DFT results

PET-MAD-S 1.6 (machine-learned potential) predicts that La<sub>2</sub>Ir<sub>2</sub>Pt<sub>2</sub>P<sub>3</sub> (I-4m2) has a volume of 18 Å³ per atom.

SevenNet-0 (machine-learned potential) predicts that ZrNiPt<sub>7</sub> (Fmm2) has a volume of 16 Å³ per atom.

LAK predicts that SnGeSi<sub>5</sub>C (I-4) has a volume of 19 Å³ per atom.

rVV10 predicts that Hf<sub>2</sub>VSnS<sub>8</sub> (P2/m) has a volume of 22 Å³ per atom.

MACE-MPA-0+D3(BJ) (machine-learned potential) gives Mo2S2SeTe (Pm) a volume of 20 Å³ per atom.

r2SCAN predicts that Fe5Co3PdNi (P4mm) (remark: doubtful: it relaxed to a cell whose proportions differ from the given one's by over 8%) has a volume of 12 Å³ per atom.

PBEsol predicts that Ga<sub>7</sub>BIn<sub>4</sub>P<sub>8</sub>As<sub>4</sub> (Fmm2) has a volume of 22 Å³ per atom.

r2SCAN predicts that Hg<sub>2</sub>SSe (R3m) has a volume of 28 Å³ per atom.

HSE06 predicts that CrCoNiPt (Pmmm) (remark: doubtful) has a volume of 14 Å³ per atom.

r2SCAN predicts that MnNb5Ge2 (P-4m2) (remark: doubtful: a missing or small moment may come from starting with too little spin, or none) has a volume of 16 Å³ per atom.

HSE06+D3 gives TiSe<sub>2</sub>S (P2<sub>1</sub>/m) a volume of 20 Å³ per atom.

PET-MAD-S 1.6+D3(BJ) (machine-learned potential) predicts that CsNa<sub>4</sub>LiBi<sub>2</sub> (P3m1) has a volume of 34 Å³ per atom.

N12 predicts that HfTiZr<sub>2</sub>Co<sub>2</sub>Si<sub>4</sub> (C222) has a volume of 15 Å³ per atom.

r2SCAN+D3(BJ) predicts that SbSe<sub>2</sub> (P-1) has a volume of 28 Å³ per atom.

PBEsol gives Ti<sub>3</sub>TaRu<sub>2</sub> (P4/mmm) a volume of 15 Å³ per atom.

r2SCAN+rVV10 predicts that Pb<sub>3</sub>Zn<sub>2</sub>S<sub>5</sub> (C2/m) has a volume of 24 Å³ per atom.

SG4 predicts that BaPt2Cu2Au (Cccm) has a volume of 18 Å³ per atom.

PET-OMAD-S (machine-learned potential) gives In2Ga3P4As (Imm2) a volume of 23 Å³ per atom.

PET-OMat-S (machine-learned potential) predicts that WFeIr<sub>2</sub> (I4/mmm) has a volume of 14 Å³ per atom.

PBEsol predicts that La<sub>2</sub>Pt<sub>2</sub>Pd<sub>4</sub>B (I4/mmm) has a volume of 17 Å³ per atom.

r2SCAN+SOC gives SrLa<sub>2</sub> (I4/mmm) a volume of 43 Å³ per atom.

MEAM (force field) predicts that Cr<sub>3</sub>Fe (R-3m) has a volume of 12 Å³ per atom.

LDA gives Al<sub>2</sub>AsP (P4/mmm) a volume of 17 Å³ per atom.

r2SCAN gives Y<sub>6</sub>Lu<sub>2</sub>O (Fm-3m) a volume of 28 Å³ per atom.